Calculated properties

1. Pt<sub>8</sub>Co<sub>2</sub>ZnHg (#139): DFT (r2SCAN) density of states within about 0.4 eV of the Fermi level 0.674 states/eV per atom, spin polarisation near the Fermi level -31.20 %, largest spin moment on one atom 2.252 μB
2. Hf<sub>2</sub>NbTe<sub>6</sub> (#162): HSE06+D3(BJ) density of states within about 0.4 eV of the Fermi level 0.413 states/eV per atom, shear modulus (Hill average) 35.58 GPa, Young's modulus (Hill average) 83.47 GPa, highest zone-centre vibration of the computed cell 219.1 cm⁻¹, energy of mixing from HfTe2 and NbTe2 in the P-3m1 structure 42.68 meV/atom, Poisson's ratio (Hill average) 0.173
3. Pt<sub>5</sub>Se<sub>6</sub>Te<sub>4</sub> (#156): rVV10 density of states within about 0.4 eV of the Fermi level 0.369 states/eV per atom
4. W3Ta2Mo7 (Immm): DFT (PBEsol) density of states within about 0.4 eV of the Fermi level 0.494 states/eV per atom, shear modulus (Hill average) 132.5 GPa, Young's modulus (Hill average) 343.5 GPa, highest zone-centre vibration of the computed cell 261.5 cm⁻¹, energy of mixing from WMo3 and WTa3 in the Fm-3m structure -85.52 meV/atom, Poisson's ratio (Hill average) 0.296
5. Ga<sub>2</sub>Al<sub>4</sub>N<sub>5</sub>As (#8): DFT (r2SCAN) density of states within about 0.4 eV of the Fermi level 0.031 states/eV per atom
6. Mn4Pd4BiSb3 (P-43m): hybrid DFT (HSE06) (remark: doubtful) density of states within about 0.4 eV of the Fermi level 0.296 states/eV per atom
7. AgHgSc<sub>2</sub>Au<sub>4</sub>Si<sub>4</sub> (#44): DFT (PBEsol) density of states within about 0.4 eV of the Fermi level 0.352 states/eV per atom, shear modulus (Hill average) 35.75 GPa, Young's modulus (Hill average) 97.07 GPa, highest zone-centre vibration of the computed cell 352.4 cm⁻¹, energy of mixing from HgScAu2Si2 and AgScAu2Si2 in the P-6m2 structure 9.494 meV/atom, Poisson's ratio (Hill average) 0.357
8. SrAg3AlGa (P63/mmc): DFT (LDA) (remark: doubtful) density of states within about 0.4 eV of the Fermi level 0.438 states/eV per atom
9. Li3InMn4Sn4 (I4mm): hybrid DFT (HSE06) density of states within about 0.4 eV of the Fermi level 0.284 states/eV per atom, spin polarisation near the Fermi level 28.29 %, largest spin moment on one atom 4.444 μB
10. CdCu2O3 (Pmmn): DFT (PBEsol) density of states within about 0.4 eV of the Fermi level 0.292 states/eV per atom, highest zone-centre vibration of the computed cell 571.2 cm⁻¹
11. VTaNbC<sub>3</sub> (#164), on the lattice of TiTaNbC3: DFT (PBEsol) density of states within about 0.4 eV of the Fermi level 0.435 states/eV per atom
12. FeRuPt<sub>2</sub> (#123): optB88-vdW density of states within about 0.4 eV of the Fermi level 1.176 states/eV per atom, spin polarisation near the Fermi level 1.08 %, largest spin moment on one atom 2.795 μB
13. Ge4As7N (R3): DFT (r2SCAN) density of states within about 0.4 eV of the Fermi level 0.350 states/eV per atom
14. YAg<sub>3</sub>P (#99): DFT (r2SCAN) density of states within about 0.4 eV of the Fermi level 0.339 states/eV per atom, highest zone-centre vibration of the computed cell 277.2 cm⁻¹
15. Pd<sub>9</sub>InSn<sub>2</sub> (#164): hybrid DFT (HSE06) density of states within about 0.4 eV of the Fermi level 0.352 states/eV per atom, shear modulus (Hill average) 57.58 GPa, Young's modulus (Hill average) 154.3 GPa, highest zone-centre vibration of the computed cell 201.0 cm⁻¹, energy of mixing from Pd3Sn and Pd3In in the Pm-3m structure -0.537 meV/atom, Poisson's ratio (Hill average) 0.340
16. Zr4W (P-1): DFT (r2SCAN) density of states within about 0.4 eV of the Fermi level 1.184 states/eV per atom